Q: What does HSE06 ΔSCF give for a Si atom (bonded to 3 C at 1.85 to 1.88 Å and 1 P at 2.18 Å; bonded to the added P; 1.4 Å into the 4H-SiC from the interface at the C face (000-1) of 4H-SiC) at a C dangling bond (backed by three Si) with P in place of the C (charge 0; 0.3 Å into the 4H-SiC from the interface at the C face (000-1) of 4H-SiC) in a stack of SiO2 on the polar faces of 4H-SiC (remark: atoms' shifts narrowly missed their lab check; one small model of the interface; the frozen core made Si's shifts 12% too large in test molecules)?
A: The change in the same atom's Si 2p binding energy on introducing the defect is -0.11 eV.

Q: What does PBEsol ΔSCF on HSE06 geometries give for a Si atom (bonded to 4 O at 1.61 to 1.64 Å; 3.5 Å from the defect's centre; 2.4 Å into the amorphous SiO2 from the interface) at interstitial H (charge +1; 2.0 Å into the amorphous SiO2 from the interface) in a stack of amorphous ZrO2 on amorphous SiO2 (remark: atoms' shifts narrowly missed their lab check; one small model of the interface; the frozen core made Si's shifts 12% too large in test molecules)?
A: The change in the same atom's Si 2p binding energy on introducing the defect is 0.14 eV, the contribution of initial-state effects to the silicon 2p XPS shift compared with the same atom without the defect is 0.12 eV and the Si 2p ΔBE, final-state part (with defect minus without, same atom) is 0.02 eV.

Q: What does PBEsol ΔSCF on HSE06 geometries give for a Si atom (bonded to 3 O at 1.60 to 1.66 Å and 1 N at 1.78 Å; 2.4 Å from the defect's centre; 1.1 Å into the amorphous SiO2 from the interface at the N face (000-1) of GaN) at an O vacancy (charge +2; 1.3 Å into the amorphous SiO2 from the interface at the N face (000-1) of GaN) in a stack of GaN with SiO2 films on its polar faces (remark: atoms' shifts narrowly missed their lab check; one small model of the interface; includes a wider rearrangement of the stack; the frozen core made Si's shifts 12% too large in test molecules)?
A: The change in the same atom's Si 2p binding energy on introducing the defect is 1.67 eV, the contribution of initial-state effects to the silicon 2p XPS shift compared with the same atom without the defect is 1.82 eV and the Si 2p ΔBE, final-state part (with defect minus without, same atom) is -0.15 eV.

Task: estimate the PBEsol ΔSCF on HSE06 geometries result for a Si atom (bonded to 1 O at 1.65 Å and 3 Si at 2.33 to 2.38 Å; bonded to the added O; 0.8 Å into the Si from the interface) at interstitial O (charge 0; 0.7 Å into the Si from the interface) in a stack of SiO2-on-silicon system with (110) substrate orientation (remark: atoms' shifts narrowly missed their lab check; one small model of the interface; the frozen core made Si's shifts 12% too large in test molecules).
Answer: Si 2p BE shift (zero at the mean line inside defect-free Si) 0.49 eV, Si 2p core-level shift in the initial-state approximation, relative to the average for atoms inside the silicon in the absence of the defect 0.04 eV and final-state shift ΔEFS(Si 2p) from the mean line inside defect-free Si 0.45 eV

Q: What does r2SCAN ΔSCF on HSE06 geometries give for a Si atom (bonded to 1 O at 1.81 Å and 2 Si at 2.33 Å; 0.0 Å from the defect's centre; 0.6 Å into the Si from the interface) at a Si dangling bond (backed by two Si and one O) (charge -1; 0.6 Å into the Si from the interface) in a stack of Al2O3-on-silicon system with (001) substrate orientation (remark: atoms' shifts narrowly missed their lab check; one small model of the interface; the frozen core made Si's shifts 12% too large in test molecules)?
A: The change in the same atom's Si 2p binding energy on introducing the defect is -0.99 eV.

Q: What does HSE06 ΔSCF on r2SCAN geometries give for an Ir_{i} center in β-Si3N4 (charge -3, atom: Si with 4 N at 1.80 to 1.83 Å and 1 Ir at 2.33 Å, 2.3 Å from the defect) (remark: such values missed their lab check; the frozen core may make Si's shifts 10 to 20% too large)?
A: The Si 2p binding energy shift with respect to the pristine bulk is -2.56 eV.

Task: estimate the HSE06 ΔSCF result for a Si atom (bonded to 2 N at 1.81 to 1.84 Å and 2 Si at 2.25 to 2.31 Å; 1.1 Å from the defect's centre; 3.7 Å into the amorphous Si3N4 from the interface at the N face (000-1) of Al0.25Ga0.75N) at an N vacancy (charge 0; spin moment 1 μB; 3.7 Å into the amorphous Si3N4 from the interface at the N face (000-1) of Al0.25Ga0.75N) in a stack of Al0.25Ga0.75N with Si3N4 films on its polar faces (remark: atoms' shifts narrowly missed their lab check; one small model of the interface; the mean of any spin-split line; the carrier is trapped on other atoms nearby; the frozen core made Si's shifts 12% too large in test molecules).
Answer: change in the same atom's Si 2p binding energy on introducing the defect -1.47 eV

Task: estimate the HSE06 ΔSCF on r2SCAN geometries result for Si_{In}–Cd_{In} in zinc-blende InP (charge 0, atom: Si with 4 P at 2.26 to 2.30 Å, part of the defect) (remark: such values missed their lab check; one k-point can split like atoms by about 0.3 eV; the frozen core may make Si's shifts 10 to 20% too large).
Answer: Si 2p binding energy minus that of silicon substituting for indium in charge state +1 -0.30 eV

Q: What does HSE06 ΔSCF give for a Si atom (bonded to 3 O at 1.61 to 1.65 Å and 1 S at 2.13 Å; bonded to the added S; 0.2 Å into the amorphous SiO2 from the interface) at an O vacancy with added S (charge 0; 0.7 Å into the amorphous InGaZnO4 from the interface) in a stack of amorphous SiO2 on amorphous InGaZnO4 (remark: atoms' shifts narrowly missed their lab check; one small model of the interface; the frozen core made Si's shifts 12% too large in test molecules)?
A: The core-level shift (CLS) of Si 2p from its mean binding energy inside the pristine (defect-free) amorphous SiO2 is -0.73 eV.

Q: What does HSE06 ΔSCF give for a Si atom (bonded to 3 O at 1.63 to 1.65 Å and 1 N at 1.71 Å; 0.0 Å from the defect's centre; 1.0 Å into the amorphous Si3N4 from the interface) at a regular Si atom (as a self-trapping site) (charge -2; 1.0 Å into the amorphous Si3N4 from the interface) in a stack of SiO2/Si3N4 stack (remark: atoms' shifts narrowly missed their lab check; one small model of the interface; a lower structure may be missing; the frozen core made Si's shifts 12% too large in test molecules)?
A: The change in the same atom's Si 2p binding energy on introducing the defect is -1.27 eV.

Q: What does r2SCAN ΔSCF on HSE06 geometries give for a Si atom (bonded to 4 O at 1.60 to 1.68 Å; 3.9 Å from the defect's centre; 2.6 Å into the amorphous SiO2 from the SiO2/Hf0.5Zr0.5O2 interface nearest the channel's lower face) at interstitial H (charge +1; 2.8 Å into the amorphous SiO2 from the SiO2/Hf0.5Zr0.5O2 interface nearest the channel's lower face) in a stack of Hf0.5Zr0.5O2 on Si(001) with an interfacial SiO2 layer (remark: atoms' shifts narrowly missed their lab check; one small model of the interface; the frozen core made Si's shifts 12% too large in test molecules; includes this model's interface dipole)?
A: The Si 2p BE shift (zero at the mean line inside defect-free Si) is 4.95 eV.

Q: What does HSE06 ΔSCF on r2SCAN geometries give for Si_{B}–Mg_{B} in BN (#216) (charge 0, atom: Si with 4 N at 1.64 to 1.69 Å, part of the defect) (remark: such values missed their lab check; the frozen core may make Si's shifts 10 to 20% too large)?
A: The Si 2p binding energy minus that of silicon substituting for boron in charge state +1 is -0.82 eV.

Q: What does HSE06 ΔSCF on r2SCAN geometries give for Y_{Al}–Si_{Al} in sapphire (Al2O3) (charge -1, atom: Si with 3 O at 1.76 Å, part of the defect) (remark: such values missed their lab check; the frozen core may make Si's shifts 10 to 20% too large)?
A: The Si 2p binding energy minus that of silicon substituting for aluminum in charge state +1 is -3.80 eV.

Task: estimate the HSE06 ΔSCF result for a Si atom (bonded to 4 N at 1.69 to 1.79 Å; 2.8 Å from the defect's centre; 3.1 Å into the amorphous Si3N4 from the interface) at interstitial H (charge +1; 4.2 Å into the amorphous Si3N4 from the interface) in a stack of Si3N4-on-silicon system with (001) substrate orientation (remark: atoms' shifts narrowly missed their lab check; one small model of the interface; the frozen core made Si's shifts 12% too large in test molecules; includes this model's interface dipole).
Answer: Si 2p BE shift (zero at the mean line inside defect-free Si) 2.82 eV

Task: estimate the HSE06 ΔSCF result for a Si atom (bonded to 3 O at 1.63 to 1.65 Å and 1 Si at 2.39 Å; 1.4 Å from the defect's centre; 4.1 Å into the amorphous SiO2 from the interface) at an O vacancy (charge 0; 3.0 Å into the amorphous SiO2 from the interface) in a stack of (100)-oriented orthorhombic Hf0.5Zr0.5O2 on amorphous SiO2 (remark: atoms' shifts narrowly missed their lab check; one small model of the interface; the alloy is an ordered stand-in; the frozen core made Si's shifts 12% too large in test molecules).
Answer: change in the same atom's Si 2p binding energy on introducing the defect -0.64 eV

Q: What does r2SCAN ΔSCF give for Si_{Ge}–Ga_{Ge} in diamond-cubic Ge (#227) (at the measured lattice, charge -1, atom: Si with 1 Ga at 2.38 Å and 3 Ge at 2.40 Å, part of the defect) (remark: such values missed their lab check; one k-point can split like atoms by about 0.3 eV; the frozen core may make Si's shifts 10 to 20% too large)?
A: The Si 2p binding energy minus that of silicon substituting for germanium in charge state 0 is -0.57 eV, the initial-state Si 2p binding-energy shift with respect to the Si_Ge defect with charge 0 is -0.59 eV and the final-state screening term in ΔEB(Si 2p) relative to Si_Ge(q = 0) is 0.02 eV.